DFT results

Q: What does PET-OMAD-S (machine-learned potential) give for Zn3Cd2S2Se3 (R3m)?
A: The lowest Γ-point phonon frequency excluding acoustic modes (imaginary reported as negative) is 30.84 cm-1.

Task: estimate the MACE-MPA-0+D3(BJ) (machine-learned potential) result for a neutral Si vacancy (site 1 of 4) in Sr5Ca3Si4 (Pm) (24-atom cell, from the pure elements).
Answer: formation energy E_f 2.3 eV